Calculated properties

At the DFT-r2SCAN level, Co2Ir7Mn (Pm) shows a max. atomic moment of 3.62 μB, a magnetisation μ0M of 0.11 T, a magnitude of the spin polarisation of the Fermi-level density of states of 13 % and a lowest energy among non-FM spin configurations, referenced to FM of -75 meV per magnetic atom. According to DFT-r2SCAN, Co4NiPt4 (C2/m) has a max. atomic moment of 2.16 μB, a magnetisation μ0M of 1.00 T, a magnitude of the spin polarisation of the Fermi-level density of states of 60 % and a lowest energy among non-FM spin configurations, referenced to FM of 33 meV per magnetic atom. At the DFT-r2SCAN level, AlCrMn2 (Fm-3m) shows a max. atomic moment of 3.73 μB, a magnetisation μ0M of 0.88 T and a magnitude of the spin polarisation of the Fermi-level density of states of 25 %. At the DFT-r2SCAN level, LiN4V3 (P6_3/mmc) (remark: the magnetic order is undecided) shows a max. atomic moment of 0.35 μB, a magnetisation μ0M of 0.00 T, a magnitude of the spin polarisation of the Fermi-level density of states of 0.00 % and a lowest energy among non-FM spin configurations, referenced to FM of -2 meV per magnetic atom. According to DFT-r2SCAN, KGdCu8Mg2Si4Te4Se12 (Pm) (remark: the magnetic order is undecided) has a max. atomic moment of 6.99 μB, a magnetisation μ0M of 0.11 T and a lowest energy among non-FM spin configurations, referenced to FM of -1 meV per magnetic atom. According to DFT-r2SCAN, FeNiP (P4/nmm) has a max. atomic moment of 2.48 μB, a magnetisation μ0M of 0.00 T, a magnitude of the spin polarisation of the Fermi-level density of states of 0.00 % and a lowest energy among non-FM spin configurations, referenced to FM of -146 meV per magnetic atom. At the DFT-r2SCAN level, cubic gadolinium(III) oxide (remark: the magnetic order is undecided) shows a max. atomic moment of 6.86 μB, a magnetisation μ0M of 0.00 T and a lowest energy among non-FM spin configurations, referenced to FM of -5 meV per magnetic atom. According to DFT-r2SCAN, C2Nb3O2 (P-3m1) (remark: the magnetic order is undecided) has a max. atomic moment of 0.14 μB, a magnetisation μ0M of 0.09 T, a magnitude of the spin polarisation of the Fermi-level density of states of 67 % and a lowest energy among non-FM spin configurations, referenced to FM of -0.4 meV per magnetic atom. According to r2SCAN+rVV10, CaLaSi2Te6 (R3) (remark: the magnetic order is undecided) has a max. atomic moment of 0.05 μB, a magnetisation μ0M of 0.03 T and a magnitude of the spin polarisation of the Fermi-level density of states of 18 %. According to DFT-r2SCAN, Ti5CuAl4 (P4/m) has a max. atomic moment of 0.78 μB, a magnetisation μ0M of 0.00 T, a magnitude of the spin polarisation of the Fermi-level density of states of 0.00 % and a lowest energy among non-FM spin configurations, referenced to FM of -11 meV per magnetic atom. According to DFT-r2SCAN, C16K8MoNa7 (Pm) (remark: the magnetic order is undecided) has a max. atomic moment of 0.19 μB and a magnetisation μ0M of 0.02 T. At the r2SCAN+D4 level, S4Sb3Ta2 (P-1) shows a max. atomic moment of 0.24 μB, a magnetisation μ0M of 0.00 T, a magnitude of the spin polarisation of the Fermi-level density of states of 0.00 % and a lowest energy among non-FM spin configurations, referenced to FM of -4 meV per magnetic atom. At the r2SCAN+U level, CuFe3O6 (R3) shows a max. atomic moment of 3.90 μB, a magnetisation μ0M of 0.35 T and a lowest energy among non-FM spin configurations, referenced to FM of -257 meV per magnetic atom. According to DFT-r2SCAN, CoNi5 (P-6m2) has a max. atomic moment of 2.02 μB, a magnetisation μ0M of 1.02 T, a magnitude of the spin polarisation of the Fermi-level density of states of 77 % and a lowest energy among non-FM spin configurations, referenced to FM of 16 meV per magnetic atom. At the DFT-r2SCAN level, CrO6Ti2 (I4_1/amd) (remark: the magnetic order is undecided) shows a max. atomic moment of 1.77 μB, a magnetisation μ0M of 0.23 T, a magnitude of the spin polarisation of the Fermi-level density of states of 100 % and a lowest energy among non-FM spin configurations, referenced to FM of 0.0 meV per magnetic atom. At the r2SCANh level, AuCa16O48Ti15 (P1) (remark: the magnetic order is undecided) shows a max. atomic moment of 0.37 μB and a magnetisation μ0M of 0.01 T.